{"compound": "marcasite-type RuAs₂", "method": "r²SCAN", "electron effective mass m* [m_e]": 0.76}
{"compound": "Mn4 O6 Sr1", "space_group": "P-4m2", "method": "PBE+U", "average volume per atom [Å³ per atom]": 12}